When TiMo3 in P21/m is calculated with r2SCAN, the Re ε_r at 633 nm wavelength is -2.8 and the imaginary part of the dielectric function at 633 nm is 31.
When SrCu10In in Pmmm is calculated with r2SCAN, the Re ε_r at 633 nm wavelength is -12 and the imaginary part of the dielectric function at 633 nm is 13.
We ran r2SCAN on ZrNb2Tc3 in P4/mmm and found that its Re ε_r at 633 nm wavelength is 22 and its imaginary part of the dielectric function at 633 nm is 47.
When Ca2Y2Pd3 in R-3m is calculated with r2SCAN, the Re ε_r at 633 nm wavelength is -8.0 and the imaginary part of the dielectric function at 633 nm is 13.
When CaZrPt in P4/nmm is calculated with r2SCAN, the Re ε_r at 633 nm wavelength is 1.7 and the imaginary part of the dielectric function at 633 nm is 17.
We ran r2SCAN on Ca5MgCu in P4/mmm and found that its Re ε_r at 633 nm wavelength is -11 and its imaginary part of the dielectric function at 633 nm is 6.3.
When Mg4ZnGa2 in R-3m is calculated with r2SCAN, the Re ε_r at 633 nm wavelength is -23 and the imaginary part of the dielectric function at 633 nm is 47.
We ran r2SCAN on Pd3Cu2Zn in P4/mmm and found that its Re ε_r at 633 nm wavelength is -9.1 and its imaginary part of the dielectric function at 633 nm is 19.
When Mg3PdBi in P21/m is calculated with r2SCAN, the Re ε_r at 633 nm wavelength is 0.71 and the imaginary part of the dielectric function at 633 nm is 25.
When TiCuGa in Imma is calculated with r2SCAN, the Re ε_r at 633 nm wavelength is -2.2 and the imaginary part of the dielectric function at 633 nm is 17.
When CaPd3In2 in P63/mmc is calculated with r2SCAN, the Re ε_r at 633 nm wavelength is -9.0 and the imaginary part of the dielectric function at 633 nm is 7.1.
We ran r2SCAN on Y4MgAgAl2 in R-3m and found that its Re ε_r at 633 nm wavelength is -0.69 and its imaginary part of the dielectric function at 633 nm is 21.